Task: estimate the r2SCAN+rVV10 result for anatase-phase TiO2 (fully optimized at 0 GPa, space group I41/amd, anatase prototype axes, a ≤ b) (remark: this method missed its lab check).
Answer: soft-mode frequency along the a axis 239 cm-1, frequency of the soft mode polarized along b 239 cm-1, frequency of the c-polarised soft phonon 340 cm-1, Δε_soft/ε_ion along a 0.82, fractional soft-mode contribution to ε_ion along b 0.82 and soft-mode fraction of the ionic dielectric constant along c 1

Task: estimate the LDA result for perovskite SrTiO3 with 1 La for Sr and 1 Al for Ti in 4 formula units (lowest arrangement found, (110) film at 0% biaxial strain, space group P1, pseudocubic axes a ≤ b) (remark: the same calculation in r2SCAN+rVV10 missed its lab check; for one orientation of the dopants; the cell is polar, so this may be a frozen ferroelectric's response; r2SCAN+rVV10 missed a lab check of how strain shifts anatase's soft mode; omits the quantum motion that keeps real SrTiO3 non-polar).
Answer: soft-mode frequency along the a axis 95 cm-1, frequency of the soft mode polarized along b 102 cm-1, frequency of the c-polarised soft phonon 180 cm-1, Δε_soft/ε_ion along a 0.17, fractional soft-mode contribution to ε_ion along b 0.23 and soft-mode fraction of the ionic dielectric constant along c 0.34

Q: What does LDA give for rutile-type TiO2 with 1 substitutional Mg on the Ti sublattice and 1 vacancy on the O sublattice per 8-formula-unit cell (lowest-energy config. found, film: (110), biaxial strain: +2%, SG P1, axes: ideal rutile with a ≤ b) (remark: the same calculation in r2SCAN+rVV10 missed its lab check; for one orientation of the dopants; the cell is polar, so this may be a frozen ferroelectric's response; r2SCAN+rVV10 missed a lab check of how strain shifts anatase's soft mode; undoped rutile TiO2 comes out much too soft)?
A: The soft-mode frequency along the a axis is 37 cm-1, the frequency of the soft mode polarized along b is 37 cm-1, the frequency of the c-polarised soft phonon is 37 cm-1, the Δε_soft/ε_ion along a is 0.33, the fractional soft-mode contribution to ε_ion along b is 0.27 and the soft-mode fraction of the ionic dielectric constant along c is 0.93.

Task: estimate the PBEsol result for rutile TiO2 with 4 interstitial H and 1 Ti vacancy in 16 formula units (lowest arrangement found, stress-free, space group Cm, the ideal rutile cell's axes a ≤ b) (remark: the same calculation in r2SCAN+rVV10 missed its lab check; functionals disagree on whether it's polar; the cell is polar, so this may be a frozen ferroelectric's response; undoped rutile TiO2 comes out much too soft).
Answer: soft-mode frequency along the a axis 61 cm-1, frequency of the soft mode polarized along b 61 cm-1, frequency of the c-polarised soft phonon 34 cm-1, Δε_soft/ε_ion along a 0.11, fractional soft-mode contribution to ε_ion along b 0.11 and soft-mode fraction of the ionic dielectric constant along c 0.82

Task: estimate the r2SCAN+rVV10 result for rutile TiO2 ((101) film strained 25% of the way to the lattice of MoO2, space group P1, the ideal rutile cell's axes) (remark: this method missed its lab check; its symmetry isn't settled; r2SCAN+rVV10 missed a lab check of how strain shifts anatase's soft mode; undoped rutile TiO2 comes out much too soft).
Answer: soft-mode frequency along the a axis 91 cm-1, frequency of the soft mode polarized along b 94 cm-1, frequency of the c-polarised soft phonon 91 cm-1, Δε_soft/ε_ion along a 0.33, fractional soft-mode contribution to ε_ion along b 0.16 and soft-mode fraction of the ionic dielectric constant along c 0.48

Task: estimate the r2SCAN+rVV10 result for a superlattice built from repeated rutile TiO2/ZrO2 (110) bilayers (alternating 3 and 1 cation layers, stress-free, space group Pm, axes of the ideal rutile cell with a ≤ b) (remark: this method missed its lab check; the rutile cell can't hold a distortion that may lower it; functionals give different space groups; the cell is polar, so this may be a frozen ferroelectric's response; undoped rutile TiO2 comes out much too soft).
Answer: soft-mode frequency along the a axis 131 cm-1, frequency of the soft mode polarized along b 131 cm-1, frequency of the c-polarised soft phonon 74 cm-1, Δε_soft/ε_ion along a 0.66, fractional soft-mode contribution to ε_ion along b 0.66 and soft-mode fraction of the ionic dielectric constant along c 0.33

Task: estimate the r2SCAN+rVV10 result for a (111) superlattice composed of the perovskites SrTiO3 and SrSnO3 (stress-free C2/m phase, 3/1 cation-plane repeat, referred to the pseudocubic cell with a ≤ b ≤ c) (remark: this method missed its lab check; omits the quantum motion that keeps real SrTiO3 non-polar).
Answer: soft-mode frequency along the a axis 108 cm-1, frequency of the soft mode polarized along b 90 cm-1, frequency of the c-polarised soft phonon 90 cm-1, Δε_soft/ε_ion along a 0.11, fractional soft-mode contribution to ε_ion along b 0.46 and soft-mode fraction of the ionic dielectric constant along c 0.46

Task: estimate the LDA result for anatase-type TiO2 containing 2 oxygen vacancies and 4 Ti-site Y for every 8 formula units (most stable ordering identified (C2/c), optimized at zero stress, undistorted anatase axes labeled so that a ≤ b) (remark: the same calculation in r2SCAN+rVV10 missed its lab check; the anatase cell is probably only metastable; the anatase cell is partly reconstructed).
Answer: soft-mode frequency along the a axis 157 cm-1, frequency of the soft mode polarized along b 112 cm-1, frequency of the c-polarised soft phonon 116 cm-1, Δε_soft/ε_ion along a 0.10, fractional soft-mode contribution to ε_ion along b 0.16 and soft-mode fraction of the ionic dielectric constant along c 0.33

Q: What does LDA give for rutile-type TiO2 (film orientation: (101), in-plane lattice: clamped to IrO2, space group: P21/c, axes: ideal rutile cell) (remark: the same calculation in r2SCAN+rVV10 missed its lab check; r2SCAN+rVV10 missed a lab check of how strain shifts anatase's soft mode; undoped rutile TiO2 comes out much too soft)?
A: The soft-mode frequency along the a axis is 126 cm-1, the frequency of the soft mode polarized along b is 155 cm-1, the frequency of the c-polarised soft phonon is 126 cm-1, the Δε_soft/ε_ion along a is 0.88, the fractional soft-mode contribution to ε_ion along b is 0.95 and the soft-mode fraction of the ionic dielectric constant along c is 0.15.

Q: What does LDA give for a perovskite SrHfO3 supercell of 8 formula units with 1 Hf replaced by Sc and another 1 by Ta (most stable configuration found, fully relaxed, P-1 symmetry, pseudocubic a ≤ b ≤ c) (remark: the same calculation in r2SCAN+rVV10 missed its lab check)?
A: The soft-mode frequency along the a axis is 135 cm-1, the frequency of the soft mode polarized along b is 144 cm-1, the frequency of the c-polarised soft phonon is 197 cm-1, the Δε_soft/ε_ion along a is 0.21, the fractional soft-mode contribution to ε_ion along b is 0.14 and the soft-mode fraction of the ionic dielectric constant along c is 0.12.

Task: estimate the r2SCAN+rVV10 result for perovskite BiScO3 (stress-free, space group R3c, pseudocubic axes a ≤ b ≤ c) (remark: this method missed its lab check; the cell is polar, so this may be a frozen ferroelectric's response).
Answer: soft-mode frequency along the a axis 76 cm-1, frequency of the soft mode polarized along b 76 cm-1, frequency of the c-polarised soft phonon 76 cm-1, Δε_soft/ε_ion along a 0.22, fractional soft-mode contribution to ε_ion along b 0.22 and soft-mode fraction of the ionic dielectric constant along c 0.30

Q: What does r2SCAN+rVV10 give for anatase TiO2 with 1 Sn for Ti in 8 formula units ((101) film at 0% biaxial strain, space group P-42m, the ideal anatase cell's axes) (remark: this method missed its lab check; r2SCAN+rVV10 missed a lab check of how strain shifts anatase's soft mode)?
A: The soft-mode frequency along the a axis is 127 cm-1, the frequency of the soft mode polarized along b is 127 cm-1, the frequency of the c-polarised soft phonon is 309 cm-1, the Δε_soft/ε_ion along a is 0.15, the fractional soft-mode contribution to ε_ion along b is 0.15 and the soft-mode fraction of the ionic dielectric constant along c is 0.37.

Q: What does r2SCAN+rVV10 give for rutile-type TiO2 with 2 substitutional Al on the Ti sublattice and 1 vacancy on the O sublattice per 16-formula-unit cell (film orientation: (101), biaxial strain: -1%, space group: P1, configuration: lowest in energy found, axes: ideal rutile cell) (remark: this method missed its lab check; the rutile cell can't hold a distortion that may lower it; for one orientation of the dopants; the cell is polar, so this may be a frozen ferroelectric's response; r2SCAN+rVV10 missed a lab check of how strain shifts anatase's soft mode; undoped rutile TiO2 comes out much too soft)?
A: The soft-mode frequency along the a axis is 91 cm-1, the frequency of the soft mode polarized along b is 91 cm-1, the frequency of the c-polarised soft phonon is 56 cm-1, the Δε_soft/ε_ion along a is 0.27, the fractional soft-mode contribution to ε_ion along b is 0.26 and the soft-mode fraction of the ionic dielectric constant along c is 0.62.

Task: estimate the PBEsol result for the perovskite phase of NdAlO3 (Pnma, stress-free, axes apc ≤ bpc ≤ cpc) (remark: the same calculation in r2SCAN+rVV10 missed its lab check; functionals give different space groups).
Answer: soft-mode frequency along the a axis 194 cm-1, frequency of the soft mode polarized along b 168 cm-1, frequency of the c-polarised soft phonon 168 cm-1, Δε_soft/ε_ion along a 0.70, fractional soft-mode contribution to ε_ion along b 0.46 and soft-mode fraction of the ionic dielectric constant along c 0.46

Q: What does r2SCAN+rVV10 give for Ruddlesden-Popper Sr2TiO4 with 2 Pb for Sr in 4 formula units (lowest arrangement found, stress-free, space group P-1, the ideal Ruddlesden-Popper cell's axes a ≤ b) (remark: this method missed its lab check)?
A: The soft-mode frequency along the a axis is 143 cm-1, the frequency of the soft mode polarized along b is 151 cm-1, the frequency of the c-polarised soft phonon is 206 cm-1, the Δε_soft/ε_ion along a is 0.25, the fractional soft-mode contribution to ε_ion along b is 0.17 and the soft-mode fraction of the ionic dielectric constant along c is 0.29.

Task: estimate the PBEsol result for TiO2:Y,P (rutile, 1 Y_Ti + 1 P_Ti in 8 f.u.) (most stable ordering identified (P1), optimized at zero stress, undistorted rutile axes labeled so that a ≤ b) (remark: the same calculation in r2SCAN+rVV10 missed its lab check; the cell is polar, so this may be a frozen ferroelectric's response; undoped rutile TiO2 comes out much too soft).
Answer: soft-mode frequency along the a axis 84 cm-1, frequency of the soft mode polarized along b 84 cm-1, frequency of the c-polarised soft phonon 185 cm-1, Δε_soft/ε_ion along a 0.11, fractional soft-mode contribution to ε_ion along b 0.16 and soft-mode fraction of the ionic dielectric constant along c 0.22

Task: estimate the r2SCAN+rVV10 result for perovskite SrTiO3 ((110) film clamped to the lattice of SrMoO3, space group P1, pseudocubic axes a ≤ b) (remark: this method missed its lab check; the cell is polar, so this may be a frozen ferroelectric's response; its symmetry isn't settled; r2SCAN+rVV10 missed a lab check of how strain shifts anatase's soft mode; omits the quantum motion that keeps real SrTiO3 non-polar).
Answer: soft-mode frequency along the a axis 25 cm-1, frequency of the soft mode polarized along b 77 cm-1, frequency of the c-polarised soft phonon 55 cm-1, Δε_soft/ε_ion along a 0.11, fractional soft-mode contribution to ε_ion along b 0.13 and soft-mode fraction of the ionic dielectric constant along c 0.11

Task: estimate the PBEsol result for a (001) superlattice of rock-salt MgO and BeO (5 and 1 cation planes in turn, stress-free, space group P21, pseudocubic axes a ≤ b) (remark: the same calculation in r2SCAN+rVV10 missed its lab check; functionals give different space groups).
Answer: soft-mode frequency along the a axis 382 cm-1, frequency of the soft mode polarized along b 381 cm-1, frequency of the c-polarised soft phonon 206 cm-1, Δε_soft/ε_ion along a 0.40, fractional soft-mode contribution to ε_ion along b 0.57 and soft-mode fraction of the ionic dielectric constant along c 0.30

Q: What does r2SCAN+rVV10 give for a (100) superlattice of rutile TiO2 and SnO2 (1 and 3 cation planes in turn, stress-free, space group P2, the ideal rutile cell's axes) (remark: this method missed its lab check; undoped rutile TiO2 comes out much too soft)?
A: The soft-mode frequency along the a axis is 251 cm-1, the frequency of the soft mode polarized along b is 241 cm-1, the frequency of the c-polarised soft phonon is 120 cm-1, the Δε_soft/ε_ion along a is 0.63, the fractional soft-mode contribution to ε_ion along b is 0.42 and the soft-mode fraction of the ionic dielectric constant along c is 0.11.

Q: What does LDA give for TiO2 (anatase, 8 f.u.) with La on 2 of the Ti sites and Cl on 2 of the O sites (most stable ordering identified (P-1), optimized at zero stress, undistorted anatase axes labeled so that a ≤ b) (remark: the same calculation in r2SCAN+rVV10 missed its lab check; the anatase cell is probably only metastable; the anatase cell is partly reconstructed)?
A: The soft-mode frequency along the a axis is 494 cm-1, the frequency of the soft mode polarized along b is 226 cm-1, the frequency of the c-polarised soft phonon is 92 cm-1, the Δε_soft/ε_ion along a is 0.11, the fractional soft-mode contribution to ε_ion along b is 0.24 and the soft-mode fraction of the ionic dielectric constant along c is 0.10.

Task: estimate the LDA result for rutile TiO2 with 2 Ga for Ti and 1 O vacancy in 24 formula units (lowest arrangement found, stress-free, space group Amm2, the ideal rutile cell's axes a ≤ b) (remark: the same calculation in r2SCAN+rVV10 missed its lab check; the cell is polar, so this may be a frozen ferroelectric's response; undoped rutile TiO2 comes out much too soft).
Answer: soft-mode frequency along the a axis 108 cm-1, frequency of the soft mode polarized along b 108 cm-1, frequency of the c-polarised soft phonon 77 cm-1, Δε_soft/ε_ion along a 0.15, fractional soft-mode contribution to ε_ion along b 0.15 and soft-mode fraction of the ionic dielectric constant along c 0.45

Q: What does r2SCAN+rVV10 give for Ruddlesden-Popper Ca2TiO4 ((001) film at +2% biaxial strain, space group P42/ncm, the ideal Ruddlesden-Popper cell's axes a ≤ b) (remark: this method missed its lab check; r2SCAN+rVV10 missed a lab check of how strain shifts anatase's soft mode)?
A: The soft-mode frequency along the a axis is 89 cm-1, the frequency of the soft mode polarized along b is 89 cm-1, the frequency of the c-polarised soft phonon is 187 cm-1, the Δε_soft/ε_ion along a is 0.18, the fractional soft-mode contribution to ε_ion along b is 0.18 and the soft-mode fraction of the ionic dielectric constant along c is 0.15.

Task: estimate the PBEsol result for the Ruddlesden–Popper (RP) compound Ca4Zr3O10 (zero-stress P21/c geometry, axes as in the high-symmetry RP parent cell, a ≤ b) (remark: the same calculation in r2SCAN+rVV10 missed its lab check; the Ruddlesden-Popper cell can't hold tilts that may lower it).
Answer: soft-mode frequency along the a axis 206 cm-1, frequency of the soft mode polarized along b 206 cm-1, frequency of the c-polarised soft phonon 89 cm-1, Δε_soft/ε_ion along a 0.12, fractional soft-mode contribution to ε_ion along b 0.12 and soft-mode fraction of the ionic dielectric constant along c 0.13

Task: estimate the r2SCAN+rVV10 result for Gd-doped anatase TiO2 with 2 Gd substituting for Ti and 1 oxygen vacancy per 16 formula units (space group P1, fully optimized lattice, most stable atomic arrangement found, axes referred to ideal anatase with a ≤ b) (remark: this method missed its lab check; the anatase cell is probably only metastable; the cell is polar, so this may be a frozen ferroelectric's response).
Answer: soft-mode frequency along the a axis 261 cm-1, frequency of the soft mode polarized along b 246 cm-1, frequency of the c-polarised soft phonon 348 cm-1, Δε_soft/ε_ion along a 0.21, fractional soft-mode contribution to ε_ion along b 0.18 and soft-mode fraction of the ionic dielectric constant along c 0.18

Q: What does r2SCAN+rVV10 give for TiO2:Al,Cl (rutile, 1 Al_Ti + 1 Cl_O in 16 f.u.) (space group Cm, lowest-energy configuration sampled, fully relaxed at zero pressure, a ≤ b in the parent rutile frame) (remark: this method missed its lab check; the rutile cell can't hold a distortion that may lower it; the cell is polar, so this may be a frozen ferroelectric's response; undoped rutile TiO2 comes out much too soft)?
A: The soft-mode frequency along the a axis is 76 cm-1, the frequency of the soft mode polarized along b is 76 cm-1, the frequency of the c-polarised soft phonon is 37 cm-1, the Δε_soft/ε_ion along a is 0.22, the fractional soft-mode contribution to ε_ion along b is 0.22 and the soft-mode fraction of the ionic dielectric constant along c is 0.77.

Q: What does LDA give for La-doped anatase TiO2 with 2 La substituting for Ti and 1 oxygen vacancy per 12 formula units (space group P1, fully optimized lattice, most stable atomic arrangement found, axes referred to ideal anatase with a ≤ b) (remark: the same calculation in r2SCAN+rVV10 missed its lab check; the anatase cell is partly reconstructed)?
A: The soft-mode frequency along the a axis is 312 cm-1, the frequency of the soft mode polarized along b is 295 cm-1, the frequency of the c-polarised soft phonon is 296 cm-1, the Δε_soft/ε_ion along a is 0.06, the fractional soft-mode contribution to ε_ion along b is 0.07 and the soft-mode fraction of the ionic dielectric constant along c is 0.12.

Task: estimate the LDA result for Zr-doped anatase TiO2 (1 Zr replacing Ti per 16 f.u.) (fully optimized at 0 GPa, space group P-4m2, anatase prototype axes, a ≤ b) (remark: the same calculation in r2SCAN+rVV10 missed its lab check).
Answer: soft-mode frequency along the a axis 240 cm-1, frequency of the soft mode polarized along b 240 cm-1, frequency of the c-polarised soft phonon 333 cm-1, Δε_soft/ε_ion along a 0.57, fractional soft-mode contribution to ε_ion along b 0.57 and soft-mode fraction of the ionic dielectric constant along c 0.58

Task: estimate the LDA result for anatase-phase TiO2 in which 1 Ga and 1 Sb replace Ti atoms in a cell of 8 formula units (most stable ordering identified (P-42m), optimized at zero stress, undistorted anatase axes labeled so that a ≤ b) (remark: the same calculation in r2SCAN+rVV10 missed its lab check).
Answer: soft-mode frequency along the a axis 257 cm-1, frequency of the soft mode polarized along b 257 cm-1, frequency of the c-polarised soft phonon 317 cm-1, Δε_soft/ε_ion along a 0.47, fractional soft-mode contribution to ε_ion along b 0.47 and soft-mode fraction of the ionic dielectric constant along c 0.29

Task: estimate the PBEsol result for Ba-alloyed SrTiO3 perovskite with 1 Ba on the Sr sublattice per 4 formula units ((111) film at 0% biaxial strain, space group Pm, pseudocubic axes a ≤ b ≤ c) (remark: the same calculation in r2SCAN+rVV10 missed its lab check; for one orientation of the dopants; the cell is polar, so this may be a frozen ferroelectric's response; r2SCAN+rVV10 missed a lab check of how strain shifts anatase's soft mode; omits the quantum motion that keeps real SrTiO3 non-polar).
Answer: soft-mode frequency along the a axis 88 cm-1, frequency of the soft mode polarized along b 96 cm-1, frequency of the c-polarised soft phonon 96 cm-1, Δε_soft/ε_ion along a 0.65, fractional soft-mode contribution to ε_ion along b 0.31 and soft-mode fraction of the ionic dielectric constant along c 0.31

Task: estimate the PBEsol result for perovskite SrHfO3 ((001) film at -1% biaxial strain, space group P21/m, pseudocubic axes a ≤ b) (remark: the same calculation in r2SCAN+rVV10 missed its lab check; r2SCAN+rVV10 missed a lab check of how strain shifts anatase's soft mode).
Answer: soft-mode frequency along the a axis 136 cm-1, frequency of the soft mode polarized along b 129 cm-1, frequency of the c-polarised soft phonon 170 cm-1, Δε_soft/ε_ion along a 0.15, fractional soft-mode contribution to ε_ion along b 0.22 and soft-mode fraction of the ionic dielectric constant along c 0.13

Task: estimate the LDA result for the perovskite phase of SrTiO3 ((111) film clamped to the lattice of BaSnO3, space group Cc, pseudocubic axes a ≤ b ≤ c) (remark: the same calculation in r2SCAN+rVV10 missed its lab check; the cell is polar, so this may be a frozen ferroelectric's response; r2SCAN+rVV10 missed a lab check of how strain shifts anatase's soft mode; omits the quantum motion that keeps real SrTiO3 non-polar).
Answer: soft-mode frequency along the a axis 126 cm-1, frequency of the soft mode polarized along b 78 cm-1, frequency of the c-polarised soft phonon 78 cm-1, Δε_soft/ε_ion along a 0.29, fractional soft-mode contribution to ε_ion along b 0.26 and soft-mode fraction of the ionic dielectric constant along c 0.25

Q: What does PBEsol give for TiO2:Sc,Ta (rutile, 2 Sc_Ti + 2 Ta_Ti in 8 f.u.) (lowest arrangement found, stress-free, space group Ima2, the ideal rutile cell's axes a ≤ b) (remark: the same calculation in r2SCAN+rVV10 missed its lab check; functionals disagree on whether it's polar; the cell is polar, so this may be a frozen ferroelectric's response; undoped rutile TiO2 comes out much too soft)?
A: The soft-mode frequency along the a axis is 108 cm-1, the frequency of the soft mode polarized along b is 108 cm-1, the frequency of the c-polarised soft phonon is 36 cm-1, the Δε_soft/ε_ion along a is 0.10, the fractional soft-mode contribution to ε_ion along b is 0.10 and the soft-mode fraction of the ionic dielectric constant along c is 0.93.